{"formula": "Ge2AsTe3", "sg": "Immm", "xc": "r2SCAN+rVV10", "product of resistivity and electron mean free path along the least favourable axis [×10⁻¹⁶ Ω m²]": 14.9}
{"formula": "Tb3Ga5", "sg": "Pnma", "xc": "DFT-r2SCAN", "product of resistivity and electron mean free path along the least favourable axis [×10⁻¹⁶ Ω m²]": 40.7}
{"formula": "Ni6SiB2", "sg": "Immm, No. 71", "xc": "DFT-r2SCAN", "product of resistivity and electron mean free path along the least favourable axis [×10⁻¹⁶ Ω m²]": 15.8}
{"formula": "ScIr3B3", "sg": "P63/m", "xc": "DFT-r2SCAN", "product of resistivity and electron mean free path along the least favourable axis [×10⁻¹⁶ Ω m²]": 53.6}
{"formula": "In4RuSr", "sg": "Cmcm, No. 63", "xc": "DFT-r2SCAN", "product of resistivity and electron mean free path along the least favourable axis [×10⁻¹⁶ Ω m²]": 19.9}
{"formula": "CrUSe3", "sg": "Pnma", "xc": "DFT-r2SCAN", "product of resistivity and electron mean free path along the least favourable axis [×10⁻¹⁶ Ω m²]": 106, "degree of spin polarization of the current [%]": 100}
{"formula": "La4As2PSe", "sg": "P2/m, No. 10", "xc": "r2SCAN+rVV10", "product of resistivity and electron mean free path along the least favourable axis [×10⁻¹⁶ Ω m²]": 31.8}
{"formula": "Sr3Ca2Ga2", "sg": "C2/m", "xc": "DFT-r2SCAN", "product of resistivity and electron mean free path along the least favourable axis [×10⁻¹⁶ Ω m²]": 121, "degree of spin polarization of the current [%]": -26}
{"formula": "Zr2MgScO", "sg": "P4/mmm, No. 123", "xc": "DFT-r2SCAN", "product of resistivity and electron mean free path along the least favourable axis [×10⁻¹⁶ Ω m²]": 20.4}
{"formula": "SrMgTiPt2", "sg": "I-4m2", "xc": "DFT-r2SCAN", "product of resistivity and electron mean free path along the least favourable axis [×10⁻¹⁶ Ω m²]": 27.3}
{"formula": "Hf2ZrPt2", "sg": "P4/mbm", "xc": "DFT-r2SCAN", "product of resistivity and electron mean free path along the least favourable axis [×10⁻¹⁶ Ω m²]": 23.7}
{"formula": "Sn3InPt2Ca2", "sg": "Cm, No. 8", "xc": "DFT-r2SCAN", "product of resistivity and electron mean free path along the least favourable axis [×10⁻¹⁶ Ω m²]": 25.0}
{"formula": "Sc4MgYSe8", "sg": "R3m, No. 160", "xc": "r2SCAN+rVV10", "product of resistivity and electron mean free path along the least favourable axis [×10⁻¹⁶ Ω m²]": 43.8}
{"formula": "Bi2AuAs", "sg": "R3m, No. 160", "xc": "r2SCAN+rVV10", "product of resistivity and electron mean free path along the least favourable axis [×10⁻¹⁶ Ω m²]": 15.9}
{"formula": "Y4CuIn", "sg": "C2/c", "xc": "DFT-r2SCAN", "product of resistivity and electron mean free path along the least favourable axis [×10⁻¹⁶ Ω m²]": 44.4, "degree of spin polarization of the current [%]": 8}
{"formula": "Au2NiLa6", "sg": "P21/c, No. 14", "xc": "DFT-r2SCAN", "product of resistivity and electron mean free path along the least favourable axis [×10⁻¹⁶ Ω m²]": 38.6, "degree of spin polarization of the current [%]": -2}
{"formula": "CoTaTi2", "sg": "P4/mmm, No. 123", "xc": "DFT-r2SCAN", "product of resistivity and electron mean free path along the least favourable axis [×10⁻¹⁶ Ω m²]": 21.5, "degree of spin polarization of the current [%]": -17}
{"formula": "Cu13P2", "sg": "P-1", "xc": "DFT-r2SCAN", "product of resistivity and electron mean free path along the least favourable axis [×10⁻¹⁶ Ω m²]": 26.9}
{"formula": "In8Zn3Ca3", "sg": "Immm, No. 71", "xc": "DFT-r2SCAN", "product of resistivity and electron mean free path along the least favourable axis [×10⁻¹⁶ Ω m²]": 21.6}
{"formula": "BiPdSb", "sg": "Pmn21, No. 31", "xc": "r2SCAN+rVV10", "product of resistivity and electron mean free path along the least favourable axis [×10⁻¹⁶ Ω m²]": 17.6}
{"formula": "ordered BaMg0.2Zn0.8", "sg": "P4/mmm, No. 123", "xc": "DFT-r2SCAN", "product of resistivity and electron mean free path along the least favourable axis [×10⁻¹⁶ Ω m²]": 22.3}
{"formula": "Y2ZnAl2", "sg": "C2/m", "xc": "DFT-r2SCAN", "product of resistivity and electron mean free path along the least favourable axis [×10⁻¹⁶ Ω m²]": 33.1, "degree of spin polarization of the current [%]": 17}
{"formula": "LiAcPt2Sn2", "sg": "P-3m1", "xc": "DFT-r2SCAN", "product of resistivity and electron mean free path along the least favourable axis [×10⁻¹⁶ Ω m²]": 33.5}
{"formula": "Zn5PdTi2", "sg": "I4/mmm, No. 139", "xc": "DFT-r2SCAN", "product of resistivity and electron mean free path along the least favourable axis [×10⁻¹⁶ Ω m²]": 32.5}
{"formula": "Ca3Zn4Sn2", "sg": "C2/m", "xc": "DFT-r2SCAN", "product of resistivity and electron mean free path along the least favourable axis [×10⁻¹⁶ Ω m²]": 45.8}
{"formula": "SnGaSc", "sg": "Cmcm, No. 63", "xc": "DFT-r2SCAN", "product of resistivity and electron mean free path along the least favourable axis [×10⁻¹⁶ Ω m²]": 17.6}
{"formula": "AuVNb", "sg": "Cm, No. 8", "xc": "DFT-r2SCAN", "product of resistivity and electron mean free path along the least favourable axis [×10⁻¹⁶ Ω m²]": 34.0}
{"formula": "Ca3IrZn", "sg": "P21/c", "xc": "DFT-r2SCAN", "product of resistivity and electron mean free path along the least favourable axis [×10⁻¹⁶ Ω m²]": 34.1}
{"formula": "Sn2InAuBa", "sg": "I4mm, No. 107", "xc": "DFT-r2SCAN", "product of resistivity and electron mean free path along the least favourable axis [×10⁻¹⁶ Ω m²]": 32.4}
{"formula": "RhFe2Ti3", "sg": "P4/mmm, No. 123", "xc": "DFT-r2SCAN", "product of resistivity and electron mean free path along the least favourable axis [×10⁻¹⁶ Ω m²]": 13.5, "degree of spin polarization of the current [%]": 55}
{"formula": "Pt2EuAs2", "sg": "P4/nmm, No. 129", "xc": "DFT-r2SCAN", "product of resistivity and electron mean free path along the least favourable axis [×10⁻¹⁶ Ω m²]": 37.1}
{"formula": "In2Ti4CN", "sg": "P-3m1, No. 164", "xc": "DFT-r2SCAN", "product of resistivity and electron mean free path along the least favourable axis [×10⁻¹⁶ Ω m²]": 53.4}